Computed values

- TlBi2 in P6/mmm, r2SCAN structure: HSE06 + Boltzmann transport with a constant mean free path (remark: not checked against measurements; without dispersion, so weakly bound layers or chains may lie too far apart; the lattice has imaginary phonons at 295 K in one or more functionals) Δρ⊥/ρ0 (orbital, averaged over three axes, Bλ = 100 T·nm) 1.8 %, Δρ⊥/ρ0 (orbital, averaged over three axes, Bλ = 1000 T·nm) 37 %, three-axis-averaged longitudinal orbital magnetoresistance at Bλ = 100 T·nm 0.55 %, three-axis-averaged longitudinal orbital magnetoresistance at Bλ = 1000 T·nm 8.3 %
- (2×1) structure of the clean Si0.5Ge0.5(001) surface, reaction Si2H6(g) → Si2H5* + H* (dissociative adsorption) at the two atoms of one dimer (bare Si and bare Si), surface supercell of 2.46 nm²: RPBE//r2SCAN+rVV10 (remark: not checked against measurements; one random arrangement of the alloy) pre-reaction adsorption energy, negative when bound 0.18 eV, product energy referenced to the separated reactants -1.52 eV
- gallium(III) arsenide in F-43m, No. 216, S on As's site at the Ga core of the perfect 60° dislocation, Burgers vector 1/2⟨110⟩, line along ⟨110⟩, glide plane (111), core structure: glide set, with a 5/7 ring and a single period, one defect per 16.0 Å of line: HSE06 on r2SCAN geometries (remark: not checked against measurements; includes the potential of a charged line, which depends on the cell) (+1/-1) transition level above the bulk valence band maximum for the defect at the dislocation core 0.79 eV
- A15 Mo3Ge in Pm-3n, No. 223, relaxed using the r2SCAN functional: GGA-PBEsol ⟨vF⟩ 6.12 ×10⁵ m/s
- Ru(0001), with a quarter layer of O in hcp hollows (2×2), surface Ru atom (bonded to H and 9 Ru, and to Ge of the adsorbate; 1.2 Å below the adsorbate-free surface's top heavy atom) beside reacted GeH4 (split into GeH3 (on Ru) and H (on Ru)), coverage 0.99 per nm²: RPBE ΔSCF on r2SCAN+rVV10 geometries (remark: its lab check passed, but had no case like this; other products may be lower) Ru 3d5/2 binding energy (referenced to the Fermi level, calibrated to one measured line) 279.69 eV, Ru 3d5/2 chemical shift referenced to the substrate's own Ru 3d5/2 line -0.30 eV
- the gas-phase dissociation AlMe3(CO)⁺ → AlMe3 + CO⁺: ωB97M-V//ωB97X-D3(BJ) (remark: not checked against measurements) ΔE of dissociation at 0 K 5.89 eV
- single gas-phase pair of neutral Sn and Te atoms, lowest state found, referenced to the free atoms: scalar-relativistic Hartree-Fock (remark: not checked against measurements) pair interaction energy at an interatomic distance of 2.4 Å -1.720 eV
- cleavage of the SiH–OH bond in gas-phase SiH(OH): ωB97M-V//ωB97X-D3(BJ) (remark: not checked against measurements) bond dissociation energy (BDE) at 0 K 5.17 eV
- PF3 adsorbed on Pt(111): rev-vdW-DF2 shortest P–Pt bond length between adsorbate and surface 2.15 Å, r(F–P) within the adsorbate 1.56 Å
- Sn on Ga's site with added H near the interface of amorphous SiO2 on amorphous InGaZnO4 (model 2), a-InGaZnO4 side of interface 1, d = 6.3 Å: HSE06 (remark: one site in one model; not checked against measurements) energy of reaction for passivation, atoms referenced to H2 molecules, Fermi energy at midgap of a-InGaZnO4 (negative = exothermic) -2.18 eV
- NH3(ads) → NH2(ads) + H(ads) on MeCp-covered Ir(111) (1.9 MeCp/nm²), A = 1.61 nm²: harmonic transition-state theory on r2SCAN+rVV10//rev-vdW-DF2 (remark: the same calculation in rev-vdW-DF2 missed its lab check on clean surfaces' barriers; any barrier to entering the layer is left out) log10 of the reactive sticking coefficient at 300 °C, neglecting site blocking by the layer -3.3
- Si(111) covered by 1 ML H (one per top Si atom), etch step (*Si)SiH(OH)2 + HF(g) + H2O(g) → *SiH + H2O(g) + SiHF(OH)2(g) (HF breaking the last Si-Si back bond, with H2O as the proton's relay), cell area 1.15 nm²: transition-state theory on ωB97M-V//r2SCAN+rVV10 (remark: r2SCAN+rVV10 missed its lab check on barriers; a lower path may exist) log10 of the kinetic constant in s⁻¹ for the adsorbed molecule passing over the barrier at 25 °C -18.6, log10 of the kinetic constant in s⁻¹ for the adsorbed molecule passing over the barrier at 250 °C -5.7, log10 of the kinetic constant in s⁻¹ for the adsorbed molecule passing over the barrier at 600 °C 1.2
- a-In-Ga-O (cation ratio In:Ga = 1:5), O atom (bonded to 3 Ga; 3.03 Å from the defect) at interstitial H (charge -1; as a hydroxyl; nearest metals Ga at 2.6 Å, Ga at 2.6 Å, Ga at 2.7 Å, Ga at 2.8 Å and Ga at 2.8 Å): r²SCAN (remark: not checked against measurements; a learned potential made the glass; metals trap two of the electrons, and in HSE06 such forms are almost never as stable as charge +1; includes a lasting rearrangement of the glass; without the cell's charged background, about 0.2 eV higher per unit of positive charge; with the core hole its sign may differ) O 1s binding energy shift without final-state effects, relative to the O average in the defect-free film -0.35 eV, O 1s BE shift (initial state only, same atom, defective minus pristine) 0.00 eV
- Zn-site Ti with added H close to the a-HfO2/a-InGaZn4O7 interface, a-InGaZn4O7 side of interface 1, d = 2.0 Å: HISS (remark: one site in one model; an unsure charge correction; not checked against measurements) energy of reaction for passivation, atoms referenced to H2 molecules, Fermi energy at midgap of a-InGaZn4O7 (negative = exothermic) -2.06 eV
- amorphous InGaZnO_x (In/Ga/Zn molar ratio 4/1/1), Zn atom (bonded to 4 O; 3.16 Å from the defect) at interstitial H (charge -1; as H on metal; nearest metals In at 1.9 Å, In at 2.2 Å, In at 2.5 Å, In at 2.6 Å and Zn at 3.2 Å): HSE06 on r2SCAN geometries (remark: such values missed their lab check; a learned potential made the glass; usually not the lowest form at this charge; includes a lasting rearrangement of the glass) ⁶⁷Zn C_Q 7.9 MHz
- wurtzite GaN in P63mc, H on N's site, neutral, H relaxed off the site, like an interstitial beside a vacancy, 1e20 defects/cm³, 300 K, relaxation-time approximation: r2SCAN + T-matrix and Boltzmann transport (remark: this method missed its lab check) vibrational frequency below which modes carry 50% of the phonon heat flux 2.2 THz, phonon mean-free-path threshold below which 50% of heat conduction occurs 150 nm
- tetragonal rutile stannic oxide, substitutional Li on the Sn site (Li_Sn): HSE06 nearest-neighbour Li–O distance, charge state -1 2.09 Å, Li displacement from the ideal lattice site, charge state -1 0.01 Å, nearest-neighbour Li–O distance, charge state -2 2.03 Å, Li displacement from the ideal lattice site, charge state -2 0.13 Å, nearest-neighbour Li–O distance, charge state -3 2.10 Å, Li displacement from the ideal lattice site, charge state -3 0.01 Å
- OCHNCHO adsorbed on the Cu (111) facet: optB88-vdW//rev-vdW-DF2 (remark: the same calculation in rev-vdW-DF2 missed its lab check) ΔEf [H2O(g)/CH4(g)/NH3(g)/H2(g) reference] 2.90 eV
- amorphous HfO2 with 6.7×10¹⁴ OH/cm², reaction O-H* + Hf(MeCp)2Me(OMe) → O-Hf(MeCp)2(OMe)* + CH4 (Hf(MeCp)2Me(OMe) = methoxo(methyl)bis(methylcyclopentadienyl)hafnium) at a full inhibitor layer of butylphosphonic acid (bound by BuPO3H2 + OH* → PC4H10O3* + H2O; 3.3 per nm²), supercell area of 1.19 nm²: rev-vdW-DF2//r2SCAN+rVV10 (remark: not checked against measurements; a spectator ligand has slipped on or left its metal; one patch of a glass that a learned potential made) ΔE_rxn (separated reactants → adsorbed products) 0.55 eV
- Hf0.5Zr0.5O2:C (Pca2₁, C on 6.25% of cation sites), zero stress, single Hf15Zr15C2O64 SQS, homogeneous polarization switching via the tetragonal phase: r2SCAN+rVV10 (remark: the tetragonal structure is distorted) saddle-point volume per cation site 33.65 Å3, calculated electronic band gap (at the transition state) 4.38 eV
- a-SiO2 surface at a coverage of 4.1 OH/nm², gain peak (mostly the Si-O stretch of O bonded to Hf and Si) in the infrared difference spectrum (after less before, reacting groups only, field normal to the surface, 20 cm-1 line width) of the step O-H* + (O)2HfCl2* → (O)3HfCl* + HCl (earlier: HfCl4 binds at O-H and loses Cl as HCl, then the grafted group loses Cl as HCl to another O-H), simulation cell of 1.5 nm²: r2SCAN+rVV10 (remark: not checked against measurements; one small patch, and a learned potential made the glass; the product may have lower forms) increase in infrared intensity per cell (equivalent single line of the same height) 370 km/mol
- coherent epitaxial Co film on Al(111): GGA-PBEsol (remark: the same calculation in r2SCAN+rVV10 missed its lab check on wetting) energy change per atom on transferring metal from its unstrained bulk to monolayer 1 (negative when it wets) 0.71 eV, formation energy per atom of monolayer 2 relative to the unstrained bulk metal 0.34 eV, formation energy per atom of monolayer 3 relative to the unstrained bulk metal 0.44 eV, change in surface free energy from the first ML at 0 K, with the metal chemical potential set to the bulk metal 1.63 J/m^2, Eb(1 ML) = (E_slab + N E_atom − EML/slab)/N 5.11 eV, energy per atom to bury the first monolayer beneath the top substrate layer -1.17 eV
- non-crystalline Si3N4 with 4.3 surface NH2 and 4.3 surface NH per square nanometer, reaction NH2* + benzotriazole → C6H4N3* + NH3, supercell area of 1.16 nm²: rev-vdW-DF2//r2SCAN+rVV10 (remark: not checked against measurements; its edge-sharing tetrahedra may be unusually reactive; one patch of a glass that a learned potential made; the slab has a lower form) ΔE_rxn (separated reactants → adsorbed products) -0.71 eV, reaction energy including product desorption, relative to the separated reactants -0.22 eV, by-product desorption energy 0.49 eV
- TaCp(CO)2 adsorbed on Al-terminated Al3Ta(110): rev-vdW-DF2 (remark: some starts fell apart, so it may be short-lived) shortest Ta–Al bond length between adsorbate and surface 2.82 Å, shortest bond between an Ta atom of the adsorbate and an Ta atom of the surface 3.37 Å, shortest C–Al bond length between adsorbate and surface 2.38 Å, shortest O–Al bond length between adsorbate and surface 1.94 Å, longest intra-adsorbate Ta-C bond length 2.52 Å, longest C–C bond in the adsorbed species 1.43 Å